Task: estimate the r2SCAN meta-GGA result for Ta₄W₃ intermetallic [Cm, No. 8].
Answer: states at Fermi level with spin-orbit coupling 0.76 per eV per atom and cohesive energy with spin-orbit coupling 7.63 eV/atom

Q: What does r2SCAN meta-GGA give for the silver gold telluride AgAuTe₂ [P4/mmm, No. 123]?
A: The states at Fermi level with spin-orbit coupling is 0.50 per eV per atom.

Task: estimate the r2SCAN meta-GGA result for NiRh₄Ir₂Pt₂ intermetallic [C2/m, No. 12].
Answer: states at Fermi level with spin-orbit coupling 1.16 per eV per atom and cohesive energy with spin-orbit coupling 5.42 eV/atom

Q: What does r2SCAN meta-GGA give for the scandium ruthenium iridium silicide ScRuIrSi₂ [I-4m2, No. 119]?
A: The states at Fermi level with spin-orbit coupling is 0.31 per eV per atom and the cohesive energy with spin-orbit coupling is 6.14 eV/atom.

Task: estimate the r2SCAN+rVV10 result for the titanium tantalum sulfide TiTaS₄ [C2/m, No. 12].
Answer: states at Fermi level with spin-orbit coupling 0.38 per eV per atom and cohesive energy with spin-orbit coupling 5.53 eV/atom

Task: estimate the r2SCAN meta-GGA result for Pt₃Cu₄ intermetallic [Imm2, No. 44].
Answer: states at Fermi level with spin-orbit coupling 0.58 per eV per atom and cohesive energy with spin-orbit coupling 4.53 eV/atom

Task: estimate the r2SCAN+rVV10 result for LaBi2Cu2O4Se2 [I4/mmm].
Answer: states at Fermi level with spin-orbit coupling 0.22 per eV per atom

Q: What does r2SCAN meta-GGA give for BaBiTeO₆ [P312, No. 149]?
A: The states at Fermi level with spin-orbit coupling is 0.20 per eV per atom.